{"formula": "orthorhombic LaScAl2O6", "sg": "Imm2", "case": "+0.5% uniaxial deformation along [001]", "xc": "r²SCAN", "energy relative to the unstrained cell [meV/atom]": 0.236, "uniaxial stress, positive in tension [GPa]": 1.729}